Simulation summary

PBEsol on r2SCAN geometries predicts that La on Hf's site (3.0 Å into the monoclinic HfO2(010) from the electrode's outer plane; nearest its centre are La at 0.0 Å, O at 2.3 Å and O at 2.3 Å) in a stack of TiN(001)/m-HfO2(010)/TiN(001) (+7.5 O/nm²) (remark: atoms' shifts narrowly missed their lab check; one small model of the interface; includes a wider rearrangement of the stack) has a change in O 1s binding energy on introducing the defect (initial-state model, single atom, lower in value of 2 kinds of site 2.3 Å from the defect centre) of -0.74 eV, an initial-state ΔBE(O 1s) due to the defect (single atom, higher ΔBE of 2 site types 2.3 Å from defect center) of -0.08 eV, a change in O 1s binding energy on introducing the defect (initial-state model, single atom, lower in value of 2 kinds of site 2.4 Å from the defect centre) of -0.33 eV, an initial-state ΔBE(O 1s) due to the defect (single atom, higher ΔBE of 2 site types 2.4 Å from defect center) of 0.36 eV, a defect-induced initial-state O 1s core-level shift for one atom 2.5 Å from the defect center of 0.14 eV and a change in O 1s binding energy on introducing the defect (initial-state model, single atom, lower in value of 2 kinds of site 2.6 Å from the defect centre) of -0.24 eV.
DFT-PBEsol predicts that a 6-atom Cu cluster on β-Si3N4(10-10) with 4.5 NH2 and 4.5 NH per nm² (lowest-energy isomer identified, without surface reaction) (remark: the same calculation in r2SCAN+rVV10 missed its lab check) has a per-atom energy with the bulk metal as zero of 1.39 eV, a binding energy per atom relative to free atoms (positive = bound) of 2.68 eV, a fragmentation energy into adsorbed clusters of 4 and 2 atoms of 1.83 eV and a fragmentation energy into adsorbed clusters of 3 and 3 atoms of 2.35 eV.
DFT-HSE06 predicts that interstitial H in InGaZnO4 [P2/m] (with its cations ordered, in the lowest form on its migration path) (remark: a rival form or path lies close; not checked against measurements) has an algebraically smallest eigenvalue of Pij, the elastic dipole tensor, in the +1 charge state with EF at the valence-band edge (positive if the crystal expands) of 1.3 eV, an intermediate principal value of the force dipole tensor (elastic dipole, positive for dilation of the crystal) in the +1 charge state, EF at the valence band top of 4.4 eV and a P1 in the +1 charge state for EF = Ev (elastic dipole principal values ordered P1 ≥ P2 ≥ P3, positive for dilatation of the crystal) of 9.9 eV.
LC-ωPBE-D3(BJ)/SMD//B3LYP-D4 with no outer waters predicts that the aqueous conversion of [Co(C2H3O2)(OH)(H2O)4] (octahedral, quartet, ligand bound by 1 carboxyl O) to [Co(C2H3O2)(OH)(H2O)2] (trigonal bipyramidal, quartet, ligand bound by 2 carboxyl O) (balanced by liquid water; ligand, in any protonation state: acetate) (remark: not checked against measurements) has a standard Gibbs energy change at 25 °C of -14.7 kJ/mol.